{"compound": "PbTi2O5", "space_group": "Pmmn", "method": "SevenNet-l3i5 (machine-learned potential)", "formation energy [eV per atom]": -2.60}
{"compound": "CsNa2H2F", "space_group": "#71", "system": "neutral fluorine vacancy defect, 30-atom cell, from the pure elements", "method": "DFT-LDA", "remark": "doubtful: it includes the strain energy of another functional's geometry", "defect formation energy [eV]": 6.19}